intermetallic La₂Pt₂Zn in #127
functional: r²SCAN
ρλ product along the least favorable axis: 17.1 ×10⁻¹⁶ Ω m²

intermetallic ScHfRhGa in #99
functional: r²SCAN
ρλ product along the least favorable axis: 15.4 ×10⁻¹⁶ Ω m²

intermetallic La₂CuAl₃ in #194
functional: r²SCAN
ρλ product along the least favorable axis: 26.9 ×10⁻¹⁶ Ω m²

Y2Fe17C3 in R-3m
functional: r²SCAN
ρλ product along the least favorable axis: 26.6 ×10⁻¹⁶ Ω m²
current spin polarization: 52 %

intermetallic Ti₈PdAg₃ in #123
functional: r²SCAN
ρλ product along the least favorable axis: 18.3 ×10⁻¹⁶ Ω m²

Sc₆P₂O in #14
functional: r²SCAN
ρλ product along the least favorable axis: 40.0 ×10⁻¹⁶ Ω m²

intermetallic YPd₅Au₂ in #55
functional: r²SCAN
ρλ product along the least favorable axis: 31.7 ×10⁻¹⁶ Ω m²

intermetallic LaAg₄ in #139
functional: r²SCAN
ρλ product along the least favorable axis: 18.8 ×10⁻¹⁶ Ω m²

intermetallic TiNbNi₂ in #123
functional: r²SCAN
ρλ product along the least favorable axis: 20.9 ×10⁻¹⁶ Ω m²

intermetallic Mg₂ZrPd₈ in #12
functional: r²SCAN
ρλ product along the least favorable axis: 21.5 ×10⁻¹⁶ Ω m²

intermetallic BaAuZnGa₂ in #119
functional: r²SCAN
ρλ product along the least favorable axis: 18.4 ×10⁻¹⁶ Ω m²

Sc₄SiPSe₂ in #10
functional: r²SCAN
ρλ product along the least favorable axis: 25.8 ×10⁻¹⁶ Ω m²